First-principles data

crystal & symmetry & system & functional & result \\
\hline
Zn3Cd2HgS6 & Pm & - & Stillinger-Weber (force field) & volume 22 Å³ per atom \\
Cd3Hg3SSe5 & P3m1 & Te substituting for Se (site 3 of 5), 1 in 15 & HSEsol & calculated widest gap near the Fermi level 0.465 eV; calculated gap between filled and empty levels 0.465 eV \\
1T-platinum(IV) selenide & P$\bar{3}$m1, no. 164 & In-on-Pt substitution, substituted fraction x = 1/9 & rev-vdW-DF2 & density of states within about 0.4 eV of the Fermi level 0.311 states/eV per atom \\
Ti$_2$TaNbC$_4$ & R3m, no. 160 & - & rev-vdW-DF2 & density of states within about 0.4 eV of the Fermi level 0.301 states/eV per atom \\
FeB$_4$ (iron tetraboride) & Pnnm, no. 58 & Mo-on-Fe substitution, substituted fraction x = 1/8 & MACE-MPA-0 (machine-learned potential) & substitution energy 0.6 eV \\
ThFe$_2$CSi & Cmcm, no. 63 & (1 0 0) surface plane, t$_{film}$ = 5.8 Å & GGA-PBEsol & net moment 0.3 μB per atom \\
Al6AgAu & P4/mmm & - & LAK & density of states within about 0.4 eV of the Fermi level 0.373 states/eV per atom \\
MgCd3O4 & Amm2 & (010) surface, 12.9 Å film & GGA-PBEsol & calculated smallest direct gap 0.551 eV \\